Calculated properties

crystal & space group & system & method & remark & result \\
\hline
Mg$_{2}$La$_{2}$Pd & #139 & on the lattice of Mg2Sc2Pd & PBEsol & doubtful & density of states within about 0.2 eV of the Fermi level 0.865 states/eV per atom \\
PdIn$_{2}$ & #225 & - & r²SCAN & - & elastic constant C44 28.47 GPa; Poisson's ratio (Hill average) 0.363; longitudinal speed of sound in a polycrystal 3.845 km/s; transverse speed of sound in a polycrystal 1.783 km/s; elastic Debye temperature 213.8 K \\